Computed values

P6_322 BaAl2O4 (0001)/P6_3/mmc MoTe2 (0001) interface
functional: r2SCAN+rVV10 with HSE06 band edges
VBO (BaAl2O4 − MoTe2): -1.82 eV
CBO (BaAl2O4 − MoTe2): 2.61 eV

P6/mmm ScB2 (10-11)/Fm-3m CaO (100) interface
functional: r2SCAN+rVV10
remark: this method failed a lab check: work of separation
work of separation W_sep: 0.735 J/m2

Fm-3m Ag (100)/Fm-3m BaO (100) interface, coincidence cell 2
functional: r2SCAN+rVV10
remark: this method failed a lab check: work of separation
work of separation W_sep: 0.729 J/m2

LaGa0.75Sc0.25O3/AgNbO3 heterostructure, pseudomorphic on K0.5Ag0.5TaO3(001)
functional: a dielectric-dependent hybrid + SOC
VBO (LaGa0.75Sc0.25O3 − AgNbO3): -0.906 eV
calculated E_g(LaGa0.75Sc0.25O3): 6.40 eV
calculated E_g(AgNbO3): 2.27 eV

F-43m BAs(110) on R-3c GaBO3(10-14)
functional: r2SCAN+rVV10
work of separation W_sep: 1.73 J/m2
shortest nearest-neighbour distance across the interface: 1.43 angstrom
interface dipole potential step ΔV: 0.344 eV

Au (001) on β-YF3-structured YF3 (001)
functional: r2SCAN+rVV10
interface spacing: 2.29 angstrom

I4/mmm Sr2TiO4 (001)/P6_3mc BeO (10-10) interface
functional: r2SCAN+rVV10
work of separation W_sep: 0.982 J/m2
shortest nearest-neighbour distance across the interface: 1.59 angstrom
interface dipole potential step ΔV: -2.35 eV

Pnma NiSi (011) deposited on Pmn2_1 Ag3PS4 (110)
functional: r2SCAN+rVV10 with HSE06 band edges
remark: this method failed a lab check: a barrier's change between two metals on one substrate
electron Schottky barrier: 0.935 eV
hole Schottky barrier: 1.36 eV

monolayer WSi2N4 on graphite
functional: r2SCAN+rVV10
work per unit area to rigidly separate the interface: 0.365 J/m2
interface distance d: 3.29 angstrom
WF of the contact: 4.31 eV
vacuum level shift on adding the 2D layer: 0.145 eV

1L SnO/Pt (110)
functional: r2SCAN+rVV10
remark: the sheet didn't stay whole
work per unit area to rigidly separate the interface: 3.01 J/m2
interface distance d: 1.94 angstrom
WF of the contact: 5.49 eV
vacuum level shift on adding the 2D layer: -0.827 eV

Fm-3m NiO (100)/I-42m Cu2HgSiTe4 (001) interface
functional: r2SCAN+rVV10 with HSE06 band edges
VBO (NiO − Cu2HgSiTe4): -1.64 eV
CBO (NiO − Cu2HgSiTe4): 2.29 eV

P-4m2 AlGaAs2 (112) [zincblende (110)]/Pm-3m BaSnO3 (110) interface, coincidence cell 4
functional: r2SCAN+rVV10
work of separation W_sep: 1.66 J/m2
shortest nearest-neighbour distance across the interface: 1.80 angstrom
interface dipole potential step ΔV: 1.00 eV